at 0 K, r²SCAN predicts that Zn2SiO5 (Imm2) has a largest component of the clamped Pockels tensor of 0.61 pm/V, a maximum ratio of clamped n³r to the dielectric constant in the field direction of 0.56 pm/V and a constant-strain EO figure of merit n³r in the most favorable direction of 3.02 pm/V.
at 0 K, r²SCAN gives monoclinic AsHS2 (Cc) a largest component of the clamped Pockels tensor of 6.11 pm/V, a maximum ratio of clamped n³r to the dielectric constant in the field direction of 11.67 pm/V and a constant-strain EO figure of merit n³r in the most favorable direction of 90.2 pm/V.
at 0 K, r²SCAN predicts that orthorhombic Ta3Ti5Ba3LiO21 (Cmc2_1) has a largest component of the clamped Pockels tensor of 2.56 pm/V, a maximum ratio of clamped n³r to the dielectric constant in the field direction of 0.51 pm/V and a constant-strain EO figure of merit n³r in the most favorable direction of 29.0 pm/V.
at 0 K, r²SCAN+rVV10 predicts that orthorhombic La4O4S3 (Amm2) has a largest component of the clamped Pockels tensor of 2.44 pm/V, a maximum clamped electro-optic figure of merit n³r of 40.9 pm/V and a constant-strain n³r normalised by the permittivity along the field for the most favourable direction of 3.34 pm/V.
at 0 K, r²SCAN gives CdBeS2 (Pna21) a largest component of the clamped Pockels tensor of 1.77 pm/V, a maximum ratio of clamped n³r to the dielectric constant in the field direction of 2.44 pm/V and a constant-strain EO figure of merit n³r in the most favorable direction of 22.2 pm/V.
at 0 K, r²SCAN+rVV10 gives chalcopyrite lithium gallium ditelluride (I-42d) a largest component of the clamped Pockels tensor of 5.19 pm/V, a maximum clamped electro-optic figure of merit n³r of 89.0 pm/V and a constant-strain n³r normalised by the permittivity along the field for the most favourable direction of 9.95 pm/V.
at 0 K, r²SCAN predicts that orthorhombic Ga2Na2GeS6 (Fdd2) has a largest component of the clamped Pockels tensor of 1.42 pm/V, a maximum ratio of clamped n³r to the dielectric constant in the field direction of 1.57 pm/V and a constant-strain EO figure of merit n³r in the most favorable direction of 12.1 pm/V.
at 0 K, r²SCAN+rVV10 predicts that AgI (P63mc) has a largest component of the clamped Pockels tensor of 0.62 pm/V, a maximum clamped electro-optic figure of merit n³r of 6.9 pm/V and a constant-strain n³r normalised by the permittivity along the field for the most favourable direction of 1.19 pm/V.
at 0 K, r²SCAN+rVV10 predicts that tetragonal dizinc titanate (Zn2TiO4) (P4_322) has a largest component of the clamped Pockels tensor of 0.25 pm/V, a maximum clamped electro-optic figure of merit n³r of 2.7 pm/V and a constant-strain n³r normalised by the permittivity along the field for the most favourable direction of 0.14 pm/V.
at 0 K, r²SCAN+rVV10 gives hexagonal SrSHBr (P6_3mc) a largest component of the clamped Pockels tensor of 1.94 pm/V, a maximum clamped electro-optic figure of merit n³r of 10.2 pm/V and a constant-strain n³r normalised by the permittivity along the field for the most favourable direction of 1.39 pm/V.
at 0 K, r²SCAN+rVV10 predicts that chalcopyrite silver aluminium telluride has a largest component of the clamped Pockels tensor of 4.31 pm/V, a maximum clamped electro-optic figure of merit n³r of 90.2 pm/V and a constant-strain n³r normalised by the permittivity along the field for the most favourable direction of 9.58 pm/V.
at 0 K, r²SCAN+rVV10 gives orthorhombic digold trisulfide (Au2S3) (Fdd2) a largest component of the clamped Pockels tensor of 5.29 pm/V, a maximum clamped electro-optic figure of merit n³r of 102.1 pm/V and a constant-strain n³r normalised by the permittivity along the field for the most favourable direction of 13.59 pm/V.
at 0 K, r²SCAN gives K3Nb3O6(BO3)2 (P31m) a largest component of the clamped Pockels tensor of 35.79 pm/V, a maximum ratio of clamped n³r to the dielectric constant in the field direction of 14.50 pm/V and a constant-strain EO figure of merit n³r in the most favorable direction of 288.1 pm/V.
at 0 K, r²SCAN+rVV10 predicts that GeTe2 (I-42d) has a largest component of the clamped Pockels tensor of 16.31 pm/V, a maximum clamped electro-optic figure of merit n³r of 594.0 pm/V and a constant-strain n³r normalised by the permittivity along the field for the most favourable direction of 39.091 pm/V.
at 0 K, r²SCAN gives chalcopyrite SnBeAs2 a largest component of the clamped Pockels tensor of 1.38 pm/V, a constant-strain n³r normalised by the permittivity along the field for the most favourable direction of 4.19 pm/V and a maximum clamped electro-optic figure of merit n³r of 55.3 pm/V.
at 0 K, r²SCAN gives triclinic Ga2BaSiS6 (P1) a largest component of the clamped Pockels tensor of 4.47 pm/V, a maximum ratio of clamped n³r to the dielectric constant in the field direction of 4.53 pm/V and a constant-strain EO figure of merit n³r in the most favorable direction of 50.0 pm/V.